WTiO5 (space group I4mm)
functional: DFT-PBEsol
remark: doubtful: it includes the strain energy of another functional's geometry
energy of formation: -2.40 eV per atom

Sn2LiSbBr8 (space group P4mm)
functional: PET-OMAD-S (machine-learned potential)
remark: doubtful: it includes the strain energy of another functional's geometry
energy of formation: -0.77 eV per atom

Cu2MnS3O9 (space group P-1)
functional: PBE+U
energy of formation: -1.48 eV per atom

RuTiTa2O8 (space group P2/m)
functional: DFT (LDA)
remark: doubtful: it includes the strain energy of another functional's geometry
energy of formation: -2.74 eV per atom

TaVW2 (space group P2/m)
functional: DFT-PBE
energy of formation: -0.05 eV per atom

TiZr2HfO8 (space group Amm2)
functional: LAK
remark: doubtful: it includes the strain energy of another functional's geometry
energy of formation: -3.66 eV per atom

NbTiSr2O6 (space group Fm-3m)
functional: DFT-PBEsol
energy of formation: -3.15 eV per atom

Cu6MgO7 (space group C2/m)
functional: DFT-r2SCAN
remark: doubtful: it includes the strain energy of another functional's geometry
energy of formation: -0.95 eV per atom

BaCaSn2O6 (space group P4/mmm)
functional: SevenNet-l3i5 (machine-learned potential)
energy of formation: -2.12 eV per atom

PtIrCu2 (space group R3m)
functional: SevenNet-l3i5 (machine-learned potential)
energy of formation: 0.02 eV per atom

V2CuAs2O10 (space group P2_1/c)
functional: PBE+U
energy of formation: -1.87 eV per atom

Pb4Hg4S7Se (space group Cm)
functional: DFT-PBEsol
energy of formation: -0.24 eV per atom